Computed values

rubidium fluorosulfite(001) slab (space group No. 11), d_slab = 20.4 Å by DFT-PBEsol -> electron affinity 2.28 eV
Zn5S4Se (space group No. 44) by PBE0@PBE -> calculated E_g 3.65 eV
CsCl-type cesium iodide (space group No. 221), neutral I vacancy (V_I), 32-site supercell, μ_Cs at the Cs-rich limit by DFT-PBE -> formation energy E_f 0.34 eV
intermetallic WNi4(001) slab (space group No. 87), d_slab = 3.6 Å by DFT-PBE -> WF 4.96 eV